DFT results

r2SCAN+rVV10 gives single In atom on unsupported 1H-phase MoTe2 monolayer with one Mo atom removed (most stable binding configuration) a magnitude of z relative to the sheet midplane of 0.00 Å, an In Bader charge of 0.87 e, a m_Hirshfeld(In) of 0.04 Bohr magnetons, a spin moment of the whole cell (N↑ − N↓) of 3 Bohr magnetons and a shortest In-Te distance of 2.90 Å.

r2SCAN+rVV10 gives one Mo atom on free-standing monolayer h-BN with a single B vacancy, at 2% biaxial tension (transition state for permeation through the layer) a magnitude of z relative to the sheet midplane of 0.03 Å, a Mo Bader charge of 1.51 e, a m_Hirshfeld(Mo) of 2.35 Bohr magnetons, a spin moment of the whole cell (N↑ − N↓) of 3 Bohr magnetons, a shortest Mo-N distance of 1.87 Å and a sheet deformation energy of 1.04 eV.

r2SCAN+rVV10 predicts that single Cd adatom on a free-standing h-BN monolayer containing a single B vacancy (where the atom settles on the sheet) (remark: this method missed its lab check) has a magnitude of z relative to the sheet midplane of 1.54 Å.

r2SCAN+rVV10 predicts that lone Pd atom on substrate-free pristine single-layer graphene (where the atom settles on the sheet) (remark: this method missed its lab check) has a magnitude of z relative to the sheet midplane of 2.10 Å.

r2SCAN+rVV10 gives one Ti atom on free-standing monolayer 1H-MoTe2 with one Mo vacancy (at the transition state for passing through) (remark: the top is a crossing of two electronic states) a magnitude of z relative to the sheet midplane of 2.75 Å, a Ti Bader charge of 1.25 e, a m_Hirshfeld(Ti) of 1.20 Bohr magnetons, a spin moment of the whole cell (N↑ − N↓) of 2 Bohr magnetons, a shortest Ti-Te distance of 2.57 Å and a sheet deformation energy of 0.89 eV.

rev-vdW-DF2 predicts that one Sn atom on a free-standing 1H-TaS2 monolayer with a top-bottom S vacancy pair at the closest possible separation (transition state for permeation through the layer) has a magnitude of z relative to the sheet midplane of 0.10 Å, a Sn Bader charge of -0.09 e, a m_Hirshfeld(Sn) of 0.00 Bohr magnetons, a spin moment of the whole cell (N↑ − N↓) of 0 Bohr magnetons, a shortest Sn-Ta distance of 2.63 Å and a sheet deformation energy of 2.53 eV.

r2SCAN+rVV10 gives one Pd atom on a free-standing 1H-MoS2 monolayer with a top-bottom S vacancy pair at the closest possible separation (transition state for permeation through the layer) a magnitude of z relative to the sheet midplane of 0.31 Å, a Pd Bader charge of -0.63 e, a m_Hirshfeld(Pd) of 0.00 Bohr magnetons, a spin moment of the whole cell (N↑ − N↓) of 0 Bohr magnetons, a shortest Pd-Mo distance of 2.28 Å and a sheet deformation energy of 3.99 eV.

r2SCAN+rVV10 gives one Ru atom on free-standing pristine monolayer GaSe (where it lands) (remark: this method missed its lab check) a magnitude of z relative to the sheet midplane of 4.00 Å.